Simulation summary

r²SCAN+rVV10 predicts that a C atom (in C4H12NOSi; bonded to 3 H and C; one of 2 alike) of the adsorbed product of the step O-SiH2(NEt2)* + N2O → O-SiH(NEt2)(OH)* + N2 (earlier: SiH2(NEt2)2 binds at O-H and loses NEt2 as HNEt2) on silanol-terminated SiO2 (α-cristobalite, (101) face) with 4.9 single ≡Si–OH sites per nm² (areal coverage of 0.61 per square nanometer) (remark: the product may have lower forms) has a r(C-H) of 1.09 Å, a C-C bond distance of 1.52 Å and a height above the topmost non-hydrogen atom of the adsorbate-free surface of 2.7 Å.